{"formula": "Au2 Ca2 Zn15", "sg": "R-3m, rhombohedral", "xc": "r2SCAN", "remark": "metallic, and in good metals electrons carry most of the heat", "bulk/shear modulus ratio": 2.10, "longitudinal acoustic velocity [km/s]": 4.19, "transverse speed of sound [km/s]": 2.26, "average acoustic velocity [km/s]": 2.52, "characteristic Debye temperature Θ [K]": 297, "minimum phonon thermal conductivity [W/(m K)]": 0.76}
{"formula": "Ga3 Mg3 Rh2 Ru1", "sg": "P-62m, hexagonal", "xc": "r2SCAN", "remark": "metallic, and in good metals electrons carry most of the heat", "bulk/shear modulus ratio": 2.51, "longitudinal acoustic velocity [km/s]": 5.13, "transverse speed of sound [km/s]": 2.62, "average acoustic velocity [km/s]": 2.93, "characteristic Debye temperature Θ [K]": 350, "minimum phonon thermal conductivity [W/(m K)]": 0.93}